crystal; symmetry; case; method; volume [A^3/atom]
LaCo₂Ga; #166; -; DFT-r2SCAN; 19.5
AgLaZnIn2; I4mm; -; WC; 22.8
magnesium germanium nitride (MgGeN₂); #156; -; rMS-RPBEl; 12.3
SrHfPt₂; #123; -; DFT-PBEsol; 21.0
In2Ga2Se3Te; Cm; -1% biaxial strain in the (100) plane; r2SCAN+D3(BJ); 28.1
Ta₄Nb₃; #139; -; DFT-PBEsol; 17.6
MgSr₂Zn; #123; -; vdW-DF2; 34.4
MgCd₂ZnTe₄; #25; -; vdW-DF-cx; 32.5
CoAsTe; #31; -; PET-OMAD-S (machine-learned potential); 18.1
Pb₃SnS₂Se₂; #65; at 4 GPa; r2SCAN+SOC; 25.7
ScMoN₃; #40; -; PET-MAD-S 1.6 (machine-learned potential); 13.2
TiRhCu; #15; -; DFT-r2SCAN; 13.8